DFT results

With r2SCAN+rVV10, we obtain for the etch step (*Ge)(*GeH)2GeH + NH3(g) → (*GeH)2GeH(NH2) + *GeH (NH3 breaking the Ge-Ge back bond) on Ge(110) surface with each topmost Ge atom bonded to one H atom (lateral cell size: 1.36 nm²) a ZPE correction to Ea (adsorbed state → TS) of -0.10 eV, a ZPE correction to ETS (referenced to the separated reactants) of -0.07 eV, a zero-point energy correction to the adsorption energy prior to reaction of 0.03 eV and a ΔZPE_rxn (separated reactants → product) of -0.05 eV.
With r2SCAN+rVV10, we obtain for the etch step (*N)2(*NH)SiF + HF(g) + H2O(g) → (*N)(*NH)SiF2 + *NH + H2O(g) (HF breaking the Si-N back bond (to *N), with H2O as the proton's relay) on amorphous Si3N4 with 4.3 F and 4.3 NH per nm² (at the Si that starts bonded to F at 1.59, N at 1.69, N at 1.80 and N at 1.84 Å, whose 1.80 Å bond breaks, 1.16 nm² cell) (remark: one patch of a glass that a learned potential made; one site of one small amorphous model; the surface is metastable, as it has a lower form) a ZPE correction to Ea (adsorbed state → TS) of -0.01 eV, a ZPE correction to ETS (referenced to the separated reactants) of 0.17 eV and a ΔE_ZPE (coadsorption of both molecules, before reaction) of 0.18 eV.
Calculations on the etch step CH2F2(g) → CH2F (on 1 Ge) + F (on 1 Si) (CH2F2 breaking its C-F bond) on Si0.5Ge0.5(100) p(2×2), clean, with buckled (asymmetric) dimers (lateral cell size: 1.22 nm²) with r2SCAN+rVV10 (remark: one random arrangement of the alloy) yield a ZPE correction to Ea (adsorbed state → TS) of -0.03 eV, a ZPE correction to ETS (referenced to the separated reactants) of -0.02 eV, a zero-point energy correction to the adsorption energy prior to reaction of 0.01 eV and a ΔZPE_rxn (separated reactants → product) of -0.01 eV.
With r2SCAN+rVV10, we obtain for the reaction C2H5* + H* → C2H6(g) (recombinative desorption) at two neighbouring top atoms (N-C2H5 and N-H) on GaN(000-1) surface with spectator H adatoms away from the reaction site (H coverage of 3/4 monolayer, surface supercell of 1.05 nm²) (remark: its electronic state is in doubt) an E_ZPE(TS) − E_ZPE(initial state) of -0.29 eV.